Simulation summary

Crystal & Space group & Case & Theory & Result \\
\hline
Ca$_{3}$Ge(SO$_{4}$)$_{2}$(OH)$_{6}$·3H$_{2}$O & P6$_{3}$/mmc, No. 194 & - & r²SCAN & K/G 1.81; v$_{l}$ 6.09 km/s; shear-wave speed c$_{s}$ 3.44 km/s; average sound velocity 3.82 km/s; Debye temperature 535 K; minimum phonon thermal conductivity 1.6 W/mK \\
Nb2Co3Ir3 & P-6m2 & - & r²SCAN & average Bader charge of Nb 1.45 e; average Bader charge of Co -0.05 e; average Bader charge of Ir -0.92 e \\
SnZnLaH & P4/nmm, No. 129 & - & r²SCAN & average Bader charge of La 1.57 e; average Bader charge of Zn -0.07 e; average Bader charge of Sn -0.83 e; average Bader charge of H -0.67 e \\
double perovskite ScKRb$_{2}$F$_{6}$ & Fm$\bar{3}$m, No. 225 & - & r2SCAN + SOC & SOC-induced valence-band spin splitting 0.00 meV; valence-band linear Rashba/Dresselhaus spin-splitting coefficient 0.00 eV Å; spin splitting of the conduction band 0.00 meV; coefficient α of the linear-in-k spin splitting in the conduction band 0.00 eV Å \\
WFe$_{2}$Si & P4/mmm, No. 123 & - & r²SCAN & interband contribution to ε$_{2}$ at 0.5 eV 32; interband contribution to ε$_{2}$ at 0.75 eV 36; interband contribution to ε$_{2}$ at 1 eV 45; interband contribution to ε$_{2}$ at 1.25 eV 43; interband contribution to ε$_{2}$ at 1.5 eV 33; interband contribution to ε$_{2}$ at 2 eV 25 \\
AgRu$_{3}$Sc$_{4}$ & R$\bar{3}$m, No. 166 & recoil-free γ-ray resonance absorption by ruthenium-99 & r²SCAN & mean isomer shift δ with respect to metallic ruthenium -0.13 mm/s \\
Gd$_{2}$Si$_{2}$O$_{7}$ & C2/m, No. 12 & - & r²SCAN & magnetic moment per atom 0.00 Bohr magnetons per atom \\
TaCuBa$_{2}$S$_{6}$ & P$\bar{3}$m1, No. 164 & - & r²SCAN & partial DOS of Ba 5d states at E$_{F}$ per eV and Ba atom 0.066; partial DOS of Cu 3d states at E$_{F}$ per eV and Cu atom 0.53; partial DOS of Ta 5d states at E$_{F}$ per eV and Ta atom 0.16; partial DOS of S 3p states at E$_{F}$ per eV and S atom 0.33 \\
Cu$_{3}$Fe$_{2}$Se$_{6}$O$_{18}$ & P2$_{1}$/c, No. 14 & - & r2SCAN+U & number of electrons in occupied 3d states per Cu atom 9.2; copper 3d band centre (filled states only, valence band top at zero) -3.37 eV; number of electrons in occupied 3d states per Fe atom 5.6; iron 3d band centre (filled states only, valence band top at zero) -5.71 eV; number of electrons in occupied 4p states per Se atom 2.1; selenium 4p band centre (filled states only, valence band top at zero) -4.90 eV \\
NbTi$_{2}$Si$_{6}$ & C222, No. 21 & - & r²SCAN & average interband ε₂ between 800 and 2500 nm 25 \\
infinite-layer NiNdO$_{2}$ & - & - & r2SCAN+U & Ni-site V$_{zz}$ 1.62 ×10²¹ V/m²; EFG asymmetry (Ni) 0.00; modulus of the nickel nuclear quadrupole coupling e²Qq/h 6.34 MHz; highest ν$_{NQR}$(Ni) 3.17 MHz; O-site V$_{zz}$ 3.54 ×10²¹ V/m²; EFG asymmetry (O) 0.40 \\
AlTiVO6 & P42nm & - & r²SCAN & first-neighbor distance r(V–O) 1.79 angstrom; first-neighbor distance r(Al–O) 1.86 angstrom; first-neighbor distance r(Ti–O) 1.88 angstrom \\